At the HSE06 hybrid DFT level, an O atom (bonded to 2 Si at 1.62 to 1.63 Å with an angle of 143°; 5.2 Å from the defect's centre; 4.5 Å into the amorphous SiO2 from the interface) at an O vacancy (charge 0; 4.6 Å into the amorphous SiO2 from the interface) in a stack of o-phase Hf0.5Zr0.5O2(100) on an amorphous SiO2 layer (remark: one small model of the interface; the alloy is an ordered stand-in) shows a q_O (IAO, ground state) of -0.92 e.

At the r²SCAN+rVV10//PBE0-D3(BJ) level, the gas-phase reaction Rh(acac)3 → Rh(acac)2(CH3) + CH3C(O)CHCO (acac: acetylacetonate) (remark: not checked against measurements) shows a ΔH_298K of reaction of 213.6 kJ/mol.

At the r²SCAN+rVV10 level, the reaction As-As + H2O → As-OH + H-As of one molecule with one As-As bond in As2Se3 with an amorphous structure (at one 2.52 Å bond picked for a low transition state, with the attacked As bonded to 2 Se and 1 As, and the leaving As to 2 Se and 1 As at angles of 86° and 96° to the bond) (remark: a learned potential made the glass; other bonds change too; includes a lasting rearrangement of the glass) shows a ZPE correction to ΔE_rxn (relative to the separated gas molecule and glass) of -0.01 eV.

According to DFT (PBEsol), a random distribution of interstitial oxygen in orthorhombic platinum silicide (space group Pnma) (6.0 per 100 lattice sites) (remark: the perfect host distorts too; many defects may have changed form on relaxing) has a shortest O–O distance of 3.20 Å, a shortest O–Pt distance of 2.03 Å, a shortest O–Si distance of 1.65 Å, a shortest Pt–Pt distance of 2.50 Å, a shortest Pt–Si distance of 2.26 Å and a shortest Si–Si distance of 2.52 Å.

According to HSE06 on r²SCAN geometries, N_Si at the 90° Shockley partial in cubic silicon (space group Fd-3m) (Burgers vector 1/6⟨112⟩, line along ⟨110⟩, glide plane (111), core structure: glide set, with the double-period reconstruction, one defect per 15.4 Å of line) (remark: not checked against measurements) has a ground-state charge of the core-segregated defect with E_F at the middle of the band gap of 0.00 e, a ground-state charge of the defect in bulk material away from the dislocation, E_F at the middle of the band gap of 0.00 e, a charge transition level ε(+1/0) at the dislocation core, relative to the bulk VBM of 0.44 eV, a charge transition level ε(0/-1) at the dislocation core, relative to the bulk VBM of 0.70 eV, a charge transition level ε(+1/0) in the bulk, relative to the VBM of 0.45 eV and a charge transition level ε(0/-1) in the bulk, relative to the VBM of 0.94 eV.

According to binary-encounter-Bethe (BEB) theory on Hartree-Fock orbitals with an ωB97M-V threshold, gaseous GaMe2(vinyl) (name: dimethyl(vinyl)gallium) (remark: not checked against measurements) has an ionization rate constant K_iz for Maxwellian electrons at T_e = 2 eV of 3.7e-16 m³/s, an ionization rate constant K_iz for Maxwellian electrons at T_e = 3 eV of 2.9e-15 m³/s, an ionization rate constant K_iz for Maxwellian electrons at T_e = 5 eV of 1.9e-14 m³/s and an ionization rate constant K_iz for Maxwellian electrons at T_e = 10 eV of 9.7e-14 m³/s.

According to r²SCAN + T-matrix and Boltzmann transport, gallium-site magnesium (Mg_Ga) in beta-gallium oxide (octahedral Ga site, charge -1, no free-carrier scattering, 1e20 defects/cm³, averaged over directions) (remark: this method missed its lab check on dopants that give free carriers; the defect's scattering is probably a little low) has a lattice thermal conductivity κ_L at room temperature including only the force-constant perturbation of the defect of 18.3 W m⁻¹ K⁻¹.

According to r2SCAN meta-GGA, a Ga atom (bonded to 4 O; 2.57 Å from the defect) at an O vacancy holding two H (charge +2; as one H on metal and a hydroxyl; the missing O was bonded to 2 Ga and 1 Zn; nearest metals Ga at 1.7 Å, Ga at 2.1 Å, Zn at 2.2 Å, Zn at 3.3 Å and Zn at 3.5 Å) in amorphous Ga-Zn oxide (Ga:Zn = 1:1) (remark: such values missed their lab check; a learned potential made the glass) has a ⁷¹Ga C_Q of -16.3 MHz and a η (EFG) of 0.54.

At the r²SCAN-D4//ωB97X-D3(BJ) level, the gas-phase dissociation LiCl → Li + Cl (remark: not checked against measurements) shows a ΔE_diss(0 K) of 4.73 eV.

According to r2SCAN meta-GGA, O-vacancy defect near the interface of an amorphous Al2O3 film on amorphous InGaZnO4 (1.4 Å into the amorphous Al2O3 from interface 2, total charge 0, reaction: the O vacancy + H2 → 2 H on its cations) (remark: one path at one site in one model; not checked against measurements) has a forward activation energy of 1.29 eV, an activation energy of the reverse reaction of 1.96 eV and an energy of reaction (final minus initial state) of -0.68 eV.

At the ωB97M-V/SMD//B3LYP-D4 level, Si–O bond cleavage in Si(OH)3-OSi(OH)3 (a cluster model of SiO2) by H2O2 in aqueous solution with the reagent's O–O bond left intact (3 further explicit waters, etchant at 1 mol/L, associative path) (remark: this method missed its lab check) shows a ΔG of the product complex vs. separated reactants (25 °C) of 45.0 kJ/mol.

At the r²SCAN+rVV10 level, one Cl2 molecule in amorphous Si4O5N2 (at one cell's lowest site, centred 3.03 Å from the nearest atom of the undisturbed glass, closest contact Cl to O 2.96 Å) (remark: not checked against measurements; a learned potential made the glass; for the intact gas, which may also react with the glass) shows an energy of solution from the gas phase (negative if energetically favourable) of -0.51 eV and a change in zero-point energy on dissolution of 0.03 eV.

According to ωB97X-D3(BJ) (ωB97X-V for some structures), an intermediate of the gas-phase oxidative addition Ru(PhEt) + H2 → RuH2(PhEt) (triplet, with both the old and the new bonds; PhEt: ethylbenzene) has a S − S(separated reactants) at 298 K and 1 bar of -104.0 J/(mol K).

At the DFT (PBEsol) level, the C11b WSi2(110) / 4 atomic planes of hcp Ru(0001) / C11b WSi2(110) junction (listed from the bottom up, matched at 1:3:1 surface cells, strained by up to 2.5%, close-packed rows parallel) (remark: the same calculation in r2SCAN missed its lab check; an idealized interface; a lower structure may exist) shows a W_ad of the Ru/upper WSi2 interface of 5.12 J/m².

At the transition-state theory with Eckart tunneling on ωB97M-V//ωB97X-D3(BJ) level, the gas-phase reaction Al(CH3CH(CH3)O)(CH3)2 + Si(NH2)4 → Al(CH3CH(CH3)O)(CH3)(NH2) + Si(CH3)(NH2)3 (second reactant: a molecular model of an amino group; surface modeled: silicon nitride) (remark: not checked against measurements; the pair has a much lower bound form, so the molecule may stay on the site instead; another of the model's groups binds in the highest saddle, which may lie too low) shows a log10 of the ratio of reaction rate to collision rate at 100 °C in the high-pressure limit of -12.9, a log10 of the ratio of reaction rate to collision rate at 200 °C in the high-pressure limit of -11.9, a log10 of the ratio of reaction rate to collision rate at 300 °C in the high-pressure limit of -11.3 and a log10 of the ratio of reaction rate to collision rate at 400 °C in the high-pressure limit of -10.8.

According to PBE0-D3(BJ)//ωB97X-D3(BJ), the gas-phase ion-pair formation e⁻ + SiF3(dmp) → SiF3⁻ + dmp⁺ (rearranged) + e⁻ (dmp: 3-dimethylaminopropyl) (remark: not checked against measurements) has a thermochemical threshold at 0 K of 6.97 eV.

According to r²SCAN+rVV10, polar orthorhombic (Pca21) ZrO2 ((101) film at -2% biaxial strain, single domain, axis 1 the long one and 3 along the polarization as counted from fluorite) has a frozen-ion piezoelectric constant e33 of 0.66 C/m², a relaxed-ion minus clamped-ion piezoelectric constant e33 of -2.68 C/m² and an elastic stiffness coefficient C33, clamped-ion contribution of 434 GPa.

At the DFT-LDA level, rutile-phase TiO2 ((111) film strained 25% of the way to the lattice of RhO2, space group Cmmm, the ideal rutile cell's axes a ≤ b) (remark: the same calculation in PBEsol on the r2SCAN+rVV10 structure missed its lab check) shows a high-frequency dielectric constant along a of 7.48, an ε^∞_bb of 7.48 and a c-axis electronic dielectric constant of 8.85.

According to ωB97M-V//ωB97X-D3(BJ), gaseous GeH3(OiPr) (name: isopropoxygermane) (remark: the ion is at best metastable) has a Ge 4p character of the excess-electron orbital in the relaxed anion of 47 %, a H 1s character of the excess-electron orbital in the relaxed anion of 16 %, an O 2p character of the excess-electron orbital in the relaxed anion of 15 %, a Ge 4s character of the excess-electron orbital in the relaxed anion of 15 %, a fraction of the excess-electron orbital not spanned by the occupied free-atom shells at the anion equilibrium geometry of 5 % and an excess-electron orbital RMS radius (optimised anion) of 2.1 Å.

At the r2SCAN meta-GGA level, polar orthorhombic (Pca21) HfO2 with Cd on 9.38% of the cation sites and compensating vacancies on 4.69% of the O sites (stress-free, one quasi-random Hf29Cd3O61 cell, single domain, axis 1 the long one and 3 along the polarization as counted from fluorite) (remark: not checked against measurements) shows a piezoelectric stress constant e33 of -0.98 C/m², a piezoelectric stress constant e31 of -0.10 C/m², a piezoelectric stress constant e32 of -1.55 C/m², a piezoelectric stress constant e15 of 0.53 C/m² and a piezoelectric stress constant e24 of 0.69 C/m².

At the r²SCAN+rVV10 level, the reaction Si-O + H2 → Si-H + H-O of one molecule with one Si-O bond in hydrogen-free a-SiOC containing 9 at.% carbon (Si42C10O64 cell) (at one 1.67 Å bond picked for a low transition state, with the attacked Si bonded to 4 O, and the leaving O to 2 Si at an angle of 158° to the bond, in the product) (remark: the glass is a bond-switching model) shows a r(Si_attacked–O_leaving) of 2.79 Å, an interatomic distance from the attacked Si center to the attacking H of the reacting molecule of 1.47 Å, a H···H distance (attacking atom of the molecule to transferred atom) of 1.66 Å and an O(leaving)–H(transferred) distance of 0.97 Å.

At the r²SCAN-D4//ωB97X-D3(BJ) level, the gas-phase ligand exchange Ru(acac)2(CO)2 + Si2H6 → RuH(acac)(CO)2 + CH3C(O)CHC(CH3)OSiH2SiH3 (acac: acetylacetonate) (remark: not checked against measurements; part of the path wasn't followed, so the barrier may be higher) shows a singlet TS enthalpy relative to isolated reactants (T = 298 K) of 114.8 kJ/mol.

At the HSE06 hybrid DFT level, oxygen-site arsenic (As_O) in wurtzite zinc oxide (charge 0, spin 1/2, about Cs symmetry, nucleus: O with 4 Zn at 1.96 to 1.98 Å, 3.3 Å from the atom with the most spin, mean of 2 alike) shows a smallest-magnitude principal value of the ¹⁷O hyperfine tensor of -6.48 MHz, a ¹⁷O HFC principal value A_ii (second largest in magnitude) of -6.67 MHz, a ¹⁷O A-tensor eigenvalue of largest magnitude of -19.6 MHz and a core spin-polarisation contribution to A_iso(¹⁷O) of 3.48 MHz.

According to r²SCAN molecular dynamics, one impact of a neutral 15 eV He atom on clean W(100) (incident along the normal, on a line that passes 1.63 Å from W at the top and 1.06 Å from W 1.5 Å below the top, slab at 0 K, depths below the host's highest atom, negative above it) (remark: one trajectory, not a mean) has a slab kinetic energy at 16.3 fs of 0.10 eV, a slab kinetic energy at 20 fs of 0.42 eV, a slab kinetic energy at 23.6 fs of 0.70 eV, a slab kinetic energy at 32.7 fs of 1.82 eV, a slab kinetic energy at 69 fs of 3.15 eV and a slab kinetic energy at 100.7 fs of 2.61 eV.